Relaxed structures from a DFT study of these cases:
- B on Si's site with added H near the interface of SiO2 on Si(001)
- B on Si's site near the interface of SiO2 on Si(001)

They can include metastable forms and reference structures, such as a clean host or a free molecule. Learned potentials proposed many of the starting structures, and made any amorphous part.

A periodic cell (BH7O86Si165), relaxed in r2SCAN:
259
Lattice="12.1738 0 0 0 12.1738 0 -0.3008 0.1299 29.8115" pbc="T T T"
O 0.967 8.341 0.008
O 5.978 6.084 0.113
Si 9.358 11.264 0.116
O 3.817 1.401 0.219
Si 2.465 8.961 0.408
Si 2.266 0.936 0.544
O 10.413 10.099 0.483
Si 4.489 5.562 0.645
Si 11.729 7.692 0.639
Si 7.111 10.583 0.638
Si 5.294 1.933 0.708
Si 11.912 3.921 0.736
Si 7.466 6.632 0.681
Si 9.565 3.294 0.897
O 9.88 0.316 1.02
Si 2.327 10.996 1.686
Si 3.518 7.349 1.828
Si 6.111 0.093 1.942
Si 7.207 8.607 1.942
Si 10.908 9.448 1.929
Si 1.119 2.446 1.954
Si 8.417 4.976 2.041
Si 12.105 5.881 1.988
Si 4.825 3.747 2.081
Si 9.664 1.407 2.226
Si 5.324 8.025 3.244
Si 0.516 10.439 3.167
Si 4.165 11.578 3.166
Si 2.92 3.151 3.325
Si 1.767 6.649 3.268
Si 9.042 9.122 3.343
Si 7.808 0.702 3.445
Si 6.649 4.293 3.421
Si 10.251 5.567 3.391
Si 11.585 1.795 3.456
Si 1.133 8.57 4.538
Si 3.53 1.237 4.59
Si 5.984 6.191 4.642
Si 4.75 9.815 4.638
Si 10.877 3.691 4.7
Si 2.363 4.924 4.736
Si 8.451 10.989 4.698
Si -0.047 12.126 4.737
Si 7.206 2.49 4.803
Si 9.652 7.361 4.756
Si 5.33 1.842 6.033
Si 7.792 6.764 6.05
Si 11.52 8.011 6.005
Si 2.928 9.169 5.985
Si 6.593 10.384 6.019
Si 1.756 0.638 6.058
Si 9.076 3.067 6.091
Si 0.519 4.301 6.062
Si 4.202 5.536 6.052
Si 10.271 11.603 6.082
Si 1.096 2.47 7.441
Si 4.774 3.68 7.395
Si 8.382 4.902 7.385
Si -0.042 6.174 7.358
Si 3.559 7.359 7.389
Si 7.195 8.572 7.417
Si 10.882 9.78 7.426
Si 2.355 10.98 7.393
Si 5.986 12.204 7.391
Si 9.705 1.272 7.47
Si 10.196 5.725 8.61
Si 7.826 0.652 8.74
Si 2.953 3.084 8.75
Si 6.595 4.266 8.78
Si 1.751 6.726 8.772
Si 5.382 7.941 8.777
Si 9.036 9.171 8.769
Si 0.529 10.412 8.77
Si 4.173 11.58 8.759
Si 11.459 1.976 8.914
H 10.752 4.495 9.503
Si -0.069 0.07 10.135
Si 3.582 1.256 10.104
Si 7.307 2.476 10.135
Si 2.301 4.866 10.134
Si 5.958 6.086 10.139
Si 1.116 8.558 10.101
Si 4.784 9.768 10.126
Si 8.439 11.014 10.114
Si 9.611 7.349 10.171
B 10.983 3.442 10.3
Si 5.433 1.854 11.444
Si 9.248 3.112 11.379
Si 0.421 4.167 11.396
Si 1.764 0.651 11.497
Si 4.128 5.473 11.521
Si 7.794 6.655 11.519
Si 11.487 7.906 11.474
Si 2.948 9.128 11.452
Si 6.615 10.39 11.468
Si 10.274 11.614 11.473
Si 9.697 1.303 12.813
Si -0.047 6.031 12.773
Si 7.188 8.538 12.794
Si 10.833 9.749 12.78
Si 2.339 10.949 12.78
Si 6.003 12.222 12.831
Si 1.178 2.475 12.887
Si 4.81 3.628 12.85
Si 8.492 4.82 12.875
Si 3.527 7.332 12.857
Si 8.99 9.184 14.13
Si 0.503 10.312 14.099
Si 4.149 11.542 14.137
Si 7.842 0.749 14.152
Si 11.503 1.884 14.223
Si 6.607 4.209 14.25
Si 10.355 5.503 14.186
Si 1.72 6.66 14.225
Si 5.372 7.964 14.168
Si 3.048 3 14.281
Si 9.724 7.388 15.443
Si 8.375 11.065 15.433
Si -0.097 12.139 15.433
Si 5.996 6.144 15.477
Si 1.049 8.515 15.548
Si 3.588 1.089 15.631
Si 10.926 3.702 15.639
Si 2.508 4.876 15.598
Si 4.781 9.77 15.555
Si 7.158 2.386 15.744
Si 7.949 6.579 16.658
Si 10.281 11.423 16.731
Si 1.779 0.082 16.818
Si 2.831 9.326 16.811
Si 6.447 10.922 16.779
Si 8.894 3.543 16.894
Si 0.688 4.308 16.928
Si 11.256 8.447 16.891
Si 5.541 1.045 16.997
Si 4.32 5.556 17.005
O 8.293 5.053 17.145
O 10.733 9.94 17.263
O 2.317 10.792 17.32
O 0.42 5.764 17.609
H 4.801 4.328 17.709
H 10.032 0.132 17.902
O 7.847 7.612 17.919
O 1.282 0.738 18.225
O 1.039 3.325 18.188
O 3.067 8.397 18.157
O 6.901 10.154 18.174
O 9.235 3.091 18.436
O 11.361 7.83 18.401
Si 4.152 7.284 18.649
Si 11.723 6.33 18.845
Si 7.032 8.671 18.818
O 10.381 5.455 18.983
O 5.536 8.077 18.964
Si 1.591 2.08 19.054
Si 4.616 1.349 19.203
O 3.203 2.19 19.244
Si 9.676 4.141 19.6
O 4.339 12.023 19.803
O 3.722 6.702 20.129
O 5.629 2.14 20.194
O 0.424 6.311 20.184
O 7.833 8.81 20.212
O 8.409 4.639 20.444
O 0.795 1.975 20.461
O 10.769 3.413 20.504
H 2.142 11.008 20.58
O 6.076 5.722 20.799
Si 3.471 11.393 21.048
O 10.597 0.869 21.145
O 8.008 1.476 21.077
H 2.411 7.954 21.085
O 8.715 11.147 21.123
Si 11.544 2.193 21.193
Si 4.707 6.353 21.391
Si 6.558 2.032 21.513
Si 7.275 4.926 21.532
Si 8.126 9.697 21.533
Si 9.112 0.44 21.649
Si 0.548 6.928 21.668
O 4.217 10.103 21.677
O 1.734 8.017 21.767
O 6.733 3.519 22.128
O 11.333 7.644 22.061
O 3.352 0.355 22.201
O 5.061 7.701 22.198
O 4.006 5.241 22.327
O 6.73 9.817 22.328
O 9.208 9.034 22.513
O 5.868 1.073 22.635
O 0.783 5.661 22.648
Si 5.239 9.259 22.589
O 11.781 2.647 22.729
O 7.78 5.843 22.77
Si 4.342 1.135 23.206
O 3.905 2.685 23.173
O 9.974 4.576 23.204
Si 10.4 8.236 23.224
O 9.023 0.528 23.266
Si 3.881 4.232 23.587
Si 11.001 3.51 23.856
Si 8.959 5.653 23.864
O 9.743 7.041 24.109
Si 1.078 5.299 24.185
O 11.291 9.152 24.228
O 4.979 9.431 24.189
O 2.461 4.497 24.299
O 11.292 0.237 24.465
Si 9.841 0.934 24.59
O 4.248 0.45 24.679
O 10.089 2.522 24.749
O -0.09 4.317 24.746
O 5.048 4.513 24.682
O 1.139 6.663 25.033
O 1.695 11.999 24.96
O 4.803 7.054 25.129
O 8.392 5.115 25.27
Si 5.431 8.509 25.448
O 7.059 8.498 25.601
Si 0.219 12.161 25.608
Si 11.179 9.381 25.837
Si 3.087 12.28 25.756
O 9.055 0.448 25.894
Si 4.946 5.623 25.858
O 9.585 9.432 26.098
O -0.243 10.754 26.304
Si 1.117 7.378 26.48
O 2.258 8.526 26.501
O 0.314 1.322 26.566
O 11.862 8.137 26.639
Si 8.069 9.269 26.617
O 2.911 1.4 26.727
Si 7.749 5.081 26.745
O 6.281 5.752 26.75
O 3.308 11.01 26.727
O 3.677 5.257 26.77
O 7.449 10.755 26.817
O 4.816 8.978 26.876
O 7.456 3.559 27.189
Si 8.27 12.1 27.183
Si 3.321 9.484 27.253
Si 1.559 1.933 27.455
O 1.752 3.554 27.616
O 1.385 6.213 27.596
O 7.263 1.042 27.758
Si 2.478 5.012 27.814
O 8.731 5.881 27.763
O 8.165 8.476 28.022
Si 7.283 2.521 28.407
O 9.317 11.739 28.363
Si 8.737 7.16 28.793
O 3.018 9.389 28.844
O 1.275 1.218 28.884
H -0.16 4.292 29.139
H 6.021 10.497 29.208
O 5.894 2.62 29.251
O 3.163 5.16 29.279
O 10.266 7.434 29.327
O 8.562 2.8 29.351

A periodic cell (BH7O86Si165, charge -1, net moment 1 μB), relaxed in r2SCAN:
259
Lattice="12.1738 0 0 0 12.1738 0 -0.3008 0.1299 29.8115" pbc="T T T"
O 0.98 8.332 0.017
O 5.989 6.081 0.115
Si 9.362 11.254 0.127
O 3.829 1.393 0.222
Si 2.476 8.955 0.424
O 10.427 10.103 0.503
Si 2.279 0.927 0.558
Si 5.307 1.926 0.717
Si 11.925 3.915 0.75
Si 4.5 5.559 0.654
Si 7.476 6.627 0.695
Si 11.738 7.686 0.652
Si 7.119 10.575 0.657
Si 9.576 3.295 0.909
O 9.871 0.327 1.005
Si 2.336 10.986 1.704
Si 3.536 7.344 1.845
Si 10.919 9.439 1.947
Si 6.125 0.092 1.958
Si 1.131 2.437 1.966
Si 12.114 5.875 2.001
Si 7.219 8.598 1.959
Si 4.841 3.741 2.086
Si 8.429 4.973 2.052
Si 9.672 1.402 2.231
Si 0.527 10.417 3.192
Si 4.179 11.571 3.178
Si 2.938 3.142 3.33
Si 1.779 6.643 3.279
Si 5.346 8.008 3.271
Si 6.662 4.289 3.432
Si 10.262 5.557 3.408
Si 9.054 9.108 3.361
Si 7.823 0.703 3.463
Si 11.592 1.778 3.462
Si 3.541 1.23 4.601
Si 1.131 8.542 4.572
Si 4.761 9.809 4.648
Si 10.887 3.674 4.711
Si 2.386 4.917 4.736
Si 6.024 6.176 4.68
Si 8.461 10.981 4.707
Si -0.04 12.112 4.749
Si 7.225 2.498 4.824
Si 9.66 7.348 4.779
Si 5.343 1.842 6.043
Si 0.544 4.29 6.05
Si 11.521 7.956 6.05
Si 2.939 9.162 5.993
Si 6.603 10.374 6.03
Si 1.763 0.632 6.066
Si 9.088 3.084 6.126
Si 4.219 5.532 6.059
Si 7.839 6.723 6.111
Si 10.277 11.582 6.096
Si 1.095 2.466 7.439
Si 4.792 3.683 7.404
Si -0.072 6.095 7.395
Si 3.577 7.359 7.394
Si 7.212 8.562 7.424
Si 10.885 9.754 7.438
Si 2.355 10.972 7.398
Si 5.995 12.198 7.399
Si 9.715 1.264 7.468
Si 8.504 4.914 7.495
Si 7.836 0.643 8.746
Si 2.955 3.092 8.749
Si 1.749 6.724 8.737
Si 6.629 4.268 8.775
Si 5.395 7.936 8.779
Si 9.048 9.122 8.785
Si 0.522 10.425 8.777
Si 4.173 11.579 8.76
Si 11.429 2.045 8.915
Si 10.469 5.34 9.013
H 11.685 6.095 9.767
Si -0.089 0.112 10.112
Si 3.572 1.259 10.1
Si 7.303 2.474 10.138
B 10.892 3.627 10.14
Si 2.28 4.878 10.124
Si 5.953 6.076 10.142
Si 1.091 8.548 10.09
Si 4.777 9.764 10.124
Si 8.446 10.99 10.11
Si 9.599 7.27 10.159
Si 9.262 3.148 11.325
Si 0.347 4.195 11.321
Si 5.424 1.857 11.437
Si 2.927 9.129 11.438
Si 1.744 0.667 11.486
Si 4.111 5.472 11.509
Si 7.776 6.665 11.525
Si 11.44 7.925 11.468
Si 6.609 10.395 11.464
Si 10.268 11.635 11.466
Si -0.064 6.045 12.745
Si 5.996 0.055 12.825
Si 9.684 1.34 12.78
Si 1.146 2.517 12.841
Si 4.797 3.633 12.841
Si 3.515 7.336 12.846
Si 7.176 8.548 12.794
Si 10.827 9.774 12.776
Si 2.325 10.96 12.763
Si 8.48 4.821 12.859
Si 7.841 0.766 14.134
Si 8.982 9.201 14.122
Si 0.495 10.327 14.094
Si 4.136 11.549 14.123
Si 11.494 1.897 14.198
Si 6.598 4.214 14.237
Si 10.345 5.513 14.169
Si 1.702 6.664 14.206
Si 5.358 7.972 14.162
Si 3.02 3.008 14.254
Si 9.715 7.397 15.43
Si 8.365 11.081 15.422
Si -0.107 12.158 15.422
Si 5.988 6.15 15.466
Si 1.039 8.521 15.535
Si 4.765 9.778 15.547
Si 3.569 1.1 15.613
Si 10.916 3.711 15.621
Si 2.495 4.884 15.58
Si 7.149 2.396 15.732
Si 7.941 6.587 16.646
Si 10.274 11.433 16.719
Si 1.766 0.091 16.807
Si 2.817 9.335 16.803
Si 6.434 10.931 16.764
Si 8.887 3.554 16.88
Si 0.677 4.312 16.912
Si 11.247 8.457 16.878
Si 5.527 1.054 16.979
Si 4.308 5.564 16.991
O 8.29 5.064 17.146
O 10.725 9.95 17.257
O 2.299 10.799 17.315
O 0.408 5.765 17.605
H 4.784 4.344 17.711
H 10.026 0.137 17.895
O 7.834 7.617 17.913
O 1.281 0.743 18.224
O 1.037 3.333 18.179
O 3.058 8.41 18.155
O 6.887 10.164 18.165
O 9.23 3.102 18.427
O 11.355 7.84 18.393
Si 4.143 7.292 18.636
Si 11.715 6.34 18.834
Si 7.02 8.681 18.805
Si 1.588 2.089 19.043
O 10.371 5.471 18.992
O 5.526 8.085 18.967
Si 4.611 1.353 19.187
O 3.199 2.197 19.248
Si 9.668 4.149 19.59
O 4.336 12.029 19.803
O 3.715 6.708 20.122
O 5.629 2.138 20.185
O 0.419 6.32 20.175
O 7.824 8.822 20.201
O 8.402 4.639 20.444
O 0.79 1.986 20.453
O 10.756 3.417 20.501
H 2.141 11.008 20.581
O 6.072 5.73 20.797
Si 3.469 11.399 21.044
O 10.595 0.873 21.146
O 8.008 1.483 21.085
H 2.408 7.954 21.07
O 8.711 11.153 21.127
Si 11.539 2.202 21.184
Si 4.7 6.36 21.381
Si 6.551 2.034 21.506
Si 7.267 4.928 21.528
Si 8.121 9.7 21.526
Si 9.112 0.445 21.652
Si 0.546 6.932 21.658
O 4.217 10.113 21.683
O 1.735 8.02 21.758
O 6.719 3.522 22.123
O 11.334 7.647 22.06
O 3.344 0.359 22.201
O 5.053 7.705 22.196
O 4.003 5.245 22.32
O 6.729 9.816 22.329
O 9.206 9.033 22.502
O 5.863 1.075 22.629
O 0.783 5.667 22.641
Si 5.237 9.262 22.59
O 11.779 2.654 22.721
O 7.772 5.84 22.773
Si 4.338 1.137 23.203
O 3.904 2.688 23.172
O 9.969 4.577 23.204
Si 10.396 8.238 23.219
O 9.029 0.529 23.271
Si 3.881 4.236 23.58
Si 11.001 3.513 23.852
Si 8.954 5.653 23.864
O 9.738 7.042 24.103
Si 1.079 5.304 24.179
O 11.286 9.153 24.224
O 4.981 9.43 24.191
O 2.461 4.5 24.292
O 11.305 0.244 24.464
Si 9.851 0.933 24.594
O 4.249 0.451 24.677
O 10.095 2.523 24.749
O -0.09 4.323 24.739
O 5.049 4.516 24.675
O 1.145 6.667 25.029
O 1.701 11.994 24.964
O 4.804 7.054 25.131
O 8.393 5.116 25.273
Si 5.434 8.508 25.451
O 7.061 8.496 25.605
Si 0.226 12.161 25.612
Si 11.179 9.378 25.836
Si 3.093 12.277 25.759
O 9.075 0.441 25.9
Si 4.948 5.621 25.857
O 9.587 9.425 26.098
O -0.243 10.751 26.3
Si 1.123 7.375 26.48
O 2.263 8.525 26.504
O 0.324 1.317 26.574
O 11.867 8.134 26.633
Si 8.071 9.267 26.624
O 2.919 1.397 26.728
O 6.283 5.75 26.747
O 3.315 11.006 26.728
Si 7.753 5.082 26.752
O 3.679 5.25 26.765
O 7.455 10.756 26.812
O 4.819 8.975 26.88
O 7.461 3.56 27.194
Si 8.284 12.094 27.19
Si 3.325 9.481 27.262
Si 1.57 1.926 27.467
O 1.762 3.548 27.623
O 1.39 6.206 27.59
O 7.285 1.043 27.759
Si 2.486 5.008 27.82
O 8.734 5.888 27.764
O 8.169 8.476 28.027
Si 7.297 2.521 28.416
O 9.325 11.713 28.366
Si 8.743 7.161 28.806
O 3.022 9.386 28.85
O 1.291 1.206 28.891
H -0.15 4.283 29.151
H 6.029 10.493 29.224
O 5.905 2.608 29.252
O 3.175 5.166 29.279
O 10.275 7.436 29.33
O 8.576 2.809 29.353

A periodic cell (BH7O86Si165, charge -1, net moment 1 μB), relaxed in r2SCAN:
259
Lattice="12.1738 0 0 0 12.1738 0 -0.3008 0.1299 29.8115" pbc="T T T"
O 0.985 8.304 0.005
O 5.985 6.046 0.097
Si 9.377 11.234 0.117
O 3.823 1.373 0.217
Si 2.477 8.934 0.418
O 10.448 10.086 0.486
Si 2.273 0.907 0.554
Si 4.496 5.537 0.647
Si 11.742 7.66 0.641
Si 7.136 10.546 0.636
Si 5.302 1.906 0.709
Si 11.921 3.894 0.745
Si 7.469 6.597 0.678
Si 9.572 3.274 0.904
O 9.883 0.305 1.002
Si 2.335 10.961 1.695
Si 3.537 7.324 1.842
Si 6.135 0.062 1.926
Si 7.215 8.564 1.936
Si 10.924 9.414 1.931
Si 1.128 2.419 1.962
Si 8.426 4.952 2.047
Si 12.113 5.853 1.996
Si 4.832 3.722 2.081
Si 9.672 1.381 2.225
Si 4.2 11.537 3.143
Si 0.526 10.39 3.185
Si 2.931 3.125 3.33
Si 1.777 6.624 3.274
Si 5.349 7.986 3.264
Si 9.052 9.059 3.329
Si 7.819 0.673 3.445
Si 6.656 4.269 3.424
Si 10.26 5.536 3.403
Si 11.591 1.764 3.458
Si 3.575 1.194 4.553
Si 1.124 8.518 4.577
Si 4.764 9.788 4.641
Si 10.888 3.66 4.712
Si 2.371 4.903 4.74
Si 6.021 6.157 4.676
Si 8.447 10.927 4.658
Si -0.039 12.091 4.731
Si 7.221 2.47 4.804
Si 9.662 7.323 4.779
Si 1.808 0.585 6.003
Si 5.342 1.826 6.031
Si 2.94 9.142 5.987
Si 6.606 10.357 6.023
Si 10.262 11.518 6.034
Si 9.074 3.074 6.105
Si 0.523 4.304 6.072
Si 4.211 5.517 6.054
Si 7.836 6.705 6.108
Si 11.52 7.923 6.067
Si 1.195 2.431 7.33
Si 9.654 1.182 7.361
Si 4.782 3.668 7.4
Si 3.57 7.341 7.393
Si 7.213 8.549 7.424
Si 10.883 9.738 7.43
Si 2.366 10.956 7.39
Si 6.002 12.191 7.392
Si 8.489 4.889 7.495
Si 12.062 6.083 7.472
Si 11.589 1.6 8.554
Si 7.831 0.658 8.755
Si 2.954 3.081 8.757
Si 6.607 4.269 8.769
Si 1.754 6.698 8.755
Si 5.389 7.934 8.779
Si 9.045 9.143 8.788
Si 0.542 10.362 8.764
Si 4.181 11.572 8.753
Si 10.306 5.409 8.948
H 11.101 2.952 9.563
Si 3.586 1.255 10.097
Si 7.312 2.503 10.142
Si 2.286 4.871 10.137
Si 5.964 6.087 10.146
Si 9.627 7.302 10.146
Si 1.122 8.519 10.099
Si 4.786 9.767 10.123
Si 8.442 11.009 10.107
Si -0.047 12.178 10.129
B 10.799 3.966 10.323
Si 5.431 1.874 11.439
Si 9.213 3.243 11.399
Si 0.354 4.3 11.389
Si 2.94 9.146 11.445
Si 1.752 0.693 11.485
Si 4.118 5.49 11.515
Si 7.797 6.693 11.523
Si 11.462 7.944 11.472
Si 6.61 10.414 11.467
Si 10.258 11.663 11.464
Si 5.997 0.074 12.827
Si 9.686 1.382 12.774
Si 1.129 2.547 12.836
Si 4.797 3.652 12.846
Si -0.046 6.114 12.81
Si 7.178 8.566 12.795
Si 10.827 9.796 12.769
Si 2.327 10.981 12.765
Si 8.442 4.877 12.92
Si 3.521 7.356 12.857
Si 7.843 0.792 14.131
Si 8.985 9.221 14.121
Si 0.495 10.347 14.092
Si 4.136 11.572 14.127
Si 11.49 1.92 14.202
Si 3.012 3.037 14.249
Si 10.344 5.545 14.195
Si 5.362 7.994 14.169
Si 6.569 4.247 14.275
Si 1.721 6.716 14.252
Si 8.37 11.106 15.419
Si -0.108 12.176 15.417
Si 5.971 6.181 15.495
Si 9.712 7.43 15.451
Si 3.566 1.13 15.61
Si 10.918 3.732 15.632
Si 2.496 4.907 15.595
Si 1.042 8.568 15.564
Si 4.763 9.801 15.551
Si 7.146 2.415 15.739
Si 7.936 6.607 16.659
Si 10.273 11.462 16.721
Si 1.764 0.125 16.804
Si 2.819 9.379 16.825
Si 6.438 10.95 16.762
Si 8.888 3.573 16.885
Si 0.676 4.339 16.924
Si 11.242 8.491 16.898
Si 5.524 1.07 16.979
Si 4.295 5.593 17.017
O 8.292 5.083 17.148
O 10.721 9.985 17.278
O 2.318 10.849 17.335
O 0.394 5.799 17.598
H 4.784 4.378 17.739
H 10.025 0.18 17.886
O 7.83 7.628 17.933
O 1.255 0.789 18.206
O 1.043 3.381 18.204
O 3.054 8.45 18.176
O 6.891 10.179 18.162
O 9.234 3.12 18.43
O 11.348 7.868 18.411
Si 4.132 7.324 18.653
Si 11.711 6.364 18.84
Si 7.016 8.7 18.813
Si 1.582 2.116 19.047
O 10.37 5.491 19.004
O 5.52 8.11 18.977
Si 4.607 1.359 19.187
O 3.194 2.201 19.25
Si 9.668 4.165 19.596
O 4.337 12.034 19.804
O 3.708 6.737 20.138
O 5.624 2.146 20.184
O 0.428 6.336 20.173
O 7.815 8.842 20.211
O 8.396 4.649 20.443
O 0.787 2.001 20.457
O 10.755 3.433 20.509
H 2.143 11.008 20.577
O 6.064 5.737 20.797
Si 3.469 11.402 21.043
O 10.592 0.886 21.142
O 8.003 1.489 21.08
H 2.402 7.972 21.097
O 8.715 11.161 21.136
Si 11.536 2.214 21.187
Si 4.698 6.372 21.39
Si 6.548 2.041 21.505
Si 7.26 4.936 21.527
Si 8.119 9.712 21.537
Si 9.11 0.458 21.652
Si 0.542 6.937 21.662
O 4.218 10.117 21.688
O 1.722 8.032 21.776
O 6.715 3.528 22.121
O 11.32 7.639 22.057
O 3.34 0.362 22.198
O 5.062 7.713 22.206
O 3.999 5.255 22.325
O 6.729 9.832 22.343
O 9.202 9.037 22.509
O 5.86 1.078 22.626
O 0.781 5.667 22.638
Si 5.238 9.271 22.598
O 11.774 2.657 22.727
O 7.767 5.845 22.77
Si 4.335 1.14 23.2
O 3.901 2.691 23.164
O 9.961 4.573 23.205
Si 10.391 8.234 23.221
O 9.027 0.548 23.27
Si 3.877 4.237 23.578
Si 10.996 3.515 23.857
Si 8.946 5.651 23.863
O 9.731 7.039 24.106
Si 1.077 5.305 24.176
O 11.289 9.144 24.222
O 4.979 9.432 24.199
O 2.455 4.495 24.289
O 11.3 0.239 24.462
Si 9.849 0.937 24.596
O 4.245 0.452 24.673
O -0.096 4.331 24.741
O 5.045 4.513 24.674
O 10.099 2.524 24.762
O 1.148 6.669 25.023
O 1.699 11.988 24.961
O 4.802 7.049 25.133
O 8.381 5.105 25.266
Si 5.434 8.503 25.453
O 7.061 8.486 25.602
Si 0.223 12.154 25.608
Si 11.181 9.371 25.833
Si 3.091 12.27 25.756
O 9.068 0.436 25.896
Si 4.944 5.615 25.859
O 9.588 9.417 26.093
O -0.244 10.745 26.297
Si 1.124 7.37 26.478
O 2.266 8.517 26.504
O 0.32 1.31 26.57
O 11.868 8.128 26.633
Si 8.074 9.253 26.621
O 2.915 1.387 26.728
Si 7.748 5.065 26.747
O 6.279 5.739 26.749
O 3.317 10.997 26.721
O 3.675 5.242 26.764
O 7.459 10.742 26.812
O 4.823 8.968 26.883
O 7.454 3.543 27.186
Si 8.285 12.083 27.187
Si 3.328 9.474 27.261
Si 1.565 1.916 27.466
O 1.756 3.538 27.617
O 1.385 6.196 27.584
O 7.28 1.026 27.759
Si 2.479 4.997 27.816
O 8.736 5.866 27.755
O 8.175 8.456 28.02
Si 7.289 2.506 28.41
O 9.333 11.707 28.358
Si 8.745 7.138 28.798
O 3.024 9.376 28.848
O 1.284 1.194 28.888
H -0.154 4.263 29.146
O 5.896 2.596 29.244
H 6.054 10.463 29.199
O 8.569 2.792 29.347
O 3.163 5.15 29.276
O 10.277 7.411 29.321
